α-quartz silica (P3<sub>2</sub>21, #154), defect pair of a carbon-on-oxygen substitution and an aluminum-on-silicon substitution, charge +3 by r2SCAN (remark: such values missed their lab check) -> initial-state O 1s binding-energy shift from the perfect crystal (one atom 4.3 Å from the defect's centre) 2.67 eV, initial-state Si 2p binding-energy shift from the perfect crystal (one atom 4.7 Å from the defect's centre) 3.21 eV
monoclinic hafnium oxide, defect pair of a hafnium monovacancy and a tungsten-on-hafnium substitution, charge -2 by r2SCAN (remark: such values missed their lab check) -> initial-state O 1s binding-energy shift from the perfect crystal (one atom 1.2 Å from the defect's centre) 0.47 eV, initial-state O 1s binding-energy shift from the perfect crystal (one atom 1.4 Å from the defect's centre) 0.91 eV, initial-state O 1s binding-energy shift from the perfect crystal (one atom 2.4 Å from the defect's centre) 0.80 eV, initial-state O 1s binding-energy shift from the perfect crystal (one atom 2.6 Å from the defect's centre) -1.32 eV, initial-state O 1s binding-energy shift from the perfect crystal (one atom 2.7 Å from the defect's centre) -0.19 eV, initial-state O 1s binding-energy shift from the perfect crystal (one atom 2.8 Å from the defect's centre) -0.94 eV